Compound  System  Method  Remark  (φn^top − φn^bottom)/e at zero displacement field [V]
a shorted capacitor of wurtzite AlN (0001) between Ti-ended TiN(111) electrodes  8 cation planes thick, rock-salt TiN strained to fit the film, abrupt single-domain model, with 1 N added for each outermost cation at its top interface  TASK on r2SCAN+rVV10 geometries  not checked against measurements; an electrode reconstructed; such voltages were far off in lab checks, mostly with the wrong sign  1.14
a shorted capacitor of polar (Pca21) HfO2 (001) between W(110) electrodes  8 cation planes thick, bcc W strained to fit the film, abrupt single-domain model, polarization counted from cubic fluorite, with 1/2 H added for each outermost cation at its top interface  r2SCAN+rVV10  not checked against measurements; such voltages were far off in lab checks, mostly with the wrong sign  0.01
a shorted capacitor of wurtzite Al0.67Sc0.33N (0001) between Ti-ended TiN(111) electrodes  8 cation planes thick, ordered alloy with zigzag chains of the rarer cation, rock-salt TiN strained to fit the film, single domain, with Si in place of all the outermost cations at its top interface  RPBE on r2SCAN+rVV10 geometries  not checked against measurements; the electrode is strained by up to 5.6%; an interface reacted; carriers spilled into the film in r2SCAN+rVV10, so barriers and fields reflect a pinned band edge, not the interface; such voltages were far off in lab checks, mostly with the wrong sign  -0.45
orthorhombic (Pca2_1) Hf0.5Zr0.5O2(001) ferroelectric capacitor with Mo(110) electrodes at zero bias  bcc Mo strained to fit an ordered-alloy film of 8 cation layers, sharp interfaces, single domain, P defined relative to cubic fluorite, additional N incorporated at the top-electrode interface (1/2 per outermost cation)  r2SCAN+rVV10  not checked against measurements; such voltages were far off in lab checks, mostly with the wrong sign  -0.01
a shorted capacitor of wurtzite Al0.67Sc0.33N (0001) on Pt(111) and under Au(111)  8 cation planes thick, ordered alloy with zigzag chains of the rarer cation, fcc Pt and fcc Au strained to fit the film, abrupt single-domain model  TASK on r2SCAN+rVV10 geometries  not checked against measurements; such voltages were far off in lab checks, mostly with the wrong sign  -0.08
a shorted capacitor of polar (Pca21) Hf0.5Zr0.5O2 (001) between RuAl(110) electrodes  8 cation planes thick, ordered alloy, CsCl-type RuAl strained to fit the film, abrupt single-domain model, polarization counted from cubic fluorite, with 1/2 O removed and 1/2 F added for each outermost cation at its top interface  PBEsol on r2SCAN+rVV10 geometries  not checked against measurements; such voltages were far off in lab checks, mostly with the wrong sign  0.17
orthorhombic (Pca2_1) ZrO2(001) ferroelectric capacitor with Mo(110) electrodes at zero bias  8 cation planes thick, bcc Mo strained to fit the film, abrupt single-domain model, polarization counted from cubic fluorite, with 1/2 H added for each outermost cation at its top interface  PBEsol on r2SCAN+rVV10 geometries  not checked against measurements; such voltages were far off in lab checks, mostly with the wrong sign  0.03
zero-bias junction of FE Hf0.5Zr0.5O2(001) (Pca2_1) with Ti-terminated TiN(111) on both sides  8 cation planes thick, ordered alloy, rock-salt TiN strained to fit the film, abrupt single-domain model, polarization counted from cubic fluorite, with W in place of all the outermost cations and 1 O added for each outermost cation at its top interface  RPBE on r2SCAN+rVV10 geometries  not checked against measurements; sensitive to spin; such voltages were far off in lab checks, mostly with the wrong sign  1.51
a shorted capacitor of wurtzite Al0.67Sc0.33N (0001) on Pt(111) and under Zr-ended ZrN(111)  8 cation planes thick, ordered alloy with zigzag chains of the rarer cation, fcc Pt and rock-salt ZrN strained to fit the film, abrupt single-domain model  PBEsol on r2SCAN+rVV10 geometries  not checked against measurements; a band edge may be pinned at the Fermi level; such voltages were far off in lab checks, mostly with the wrong sign  -1.14
zero-bias junction of FE Hf0.5Zr0.5O2(001) (Pca2_1) with O-terminated IrO2(100) on both sides  8 cation planes thick, ordered alloy, rutile IrO2 strained to fit the film, abrupt single-domain model, polarization counted from cubic fluorite, with 1/2 O removed for each outermost cation at its top interface  r2SCAN+rVV10  not checked against measurements; an electrode reconstructed; such voltages were far off in lab checks, mostly with the wrong sign  -0.78